Simulation summary

| Crystal | Space group | System | Theory | Remark | Reduction of the lattice thermal conductivity at 300 K [%] | Added thermal resistivity at 300 K [m K/kW] |
|---|---|---|---|---|---|---|
| wurtzite aluminum nitride | - | aluminum-site rhenium, isotropic average, with 1e20 neutral defects per cm³ | PBEsol (partly with r2SCAN force constants) + T-matrix and Boltzmann transport | the same calculation in r2SCAN missed its lab check | 71 | 7.8 |
| 3C-silicon carbide | - | nickel interstitial, neutral charge state, defect density 1×10²⁰ cm⁻³ | PBEsol (partly with r2SCAN force constants) + T-matrix and Boltzmann transport | the same calculation in r2SCAN missed its lab check; may not be converged in the phonon mesh | 55 | 2.6 |
| rhombohedral indium gallium zinc oxide | R3m, No. 160 | zinc-site aluminum, ordered host, defect charge +1, defect density 1E20/cm³, carrier scattering of phonons omitted, direction-averaged | HSE06 (partly with r2SCAN force constants) + T-matrix and Boltzmann transport | the same calculation in r2SCAN missed its lab check on dopants that give free carriers; the defect's scattering is probably a little low; the real, disordered material conducts heat much less well; probably a little high, from the phonon mesh | 9.1 | 4.0 |
| corundum (aluminum oxide) | - | aluminum-site strontium, off-centre Sr configuration, q = -1, n_def = 1 × 10^20 cm^-3, phonon–electron scattering omitted, directional avg. | HSE06 (partly with r2SCAN force constants) + T-matrix and Boltzmann transport | the same calculation in r2SCAN missed its lab check on dopants that give free carriers; the defect's scattering is probably a little low | 29 | 11 |
| zinc-blende GaAs | F-43m | Mg on Ga's site, charge -1, no free-carrier scattering, 1e20 defects/cm³ | r2SCAN + T-matrix and Boltzmann transport | this method missed its lab check on dopants that give free carriers; the defect's scattering is probably a little low | 26 | 8.2 |
| wurtzite zinc oxide | - | zinc-site erbium, +1 charge state, 1 × 10²⁰ defects per cm³, excluding scattering by free carriers, isotropic average | r2SCAN + T-matrix and Boltzmann transport | this method missed its lab check on dopants that give free carriers; the defect's scattering is probably a little low | 45 | 17 |
| wurtzite GaN | P63mc | Cu on Ga's site, charge -1, 1 unpaired electron, no free-carrier scattering, 1e20 defects/cm³, averaged over directions | HSE06 (partly with r2SCAN force constants) + T-matrix and Boltzmann transport | the same calculation in r2SCAN missed its lab check on dopants that give free carriers; the defect's scattering is probably a little low; leaves out scattering by the defect's spin or reorientation | 67 | 8.7 |
| C | Fd-3m | Sc on C's site, charge -1, no free-carrier scattering, 1e20 defects/cm³ | r2SCAN + T-matrix and Boltzmann transport | this method missed its lab check on dopants that give free carriers; may not be converged in the phonon mesh | 80 | 1.7 |
| silicon-I | - | yttrium at a substitutional site, q = -1, Y relaxed off-site, no electron–phonon scattering, defect density 1e20 cm⁻³ | PBEsol (partly with r2SCAN force constants) + T-matrix and Boltzmann transport | the same calculation in r2SCAN missed its lab check on dopants that give free carriers; from a small supercell, whose images affect the defect strongly; rough, as it relaxed to another structure than r2SCAN's; that move may be an artifact of one k-point; rough, as its distortion may be an artifact of one k-point | 71 | 19 |
| corundum-type gallium(III) oxide | - | gallium-site tin, +1 charge state, 1 × 10²⁰ defects per cm³, excluding scattering by free carriers, isotropic average | r2SCAN + T-matrix and Boltzmann transport | this method missed its lab check on dopants that give free carriers; the defect's scattering is probably a little low | 3.8 | 2.4 |
| BN | F-43m | C on B's site, charge -1, C relaxed off the site, no free-carrier scattering, 1e20 defects/cm³ | r2SCAN + T-matrix and Boltzmann transport | this method missed its lab check on dopants that give free carriers; the defect's scattering is probably a little low | 43 | 0.94 |
| zinc blende GeSi | F-43m, No. 216 | silicon-site zirconium, ordered structure, neutral charge state, off-center Zr, defect concentration 1×10²⁰ cm⁻³ | PBEsol (partly with r2SCAN force constants) + T-matrix and Boltzmann transport | the same calculation in r2SCAN missed its lab check; from a small supercell, whose images affect the defect strongly; the real, disordered material conducts heat much less well | 70 | 21 |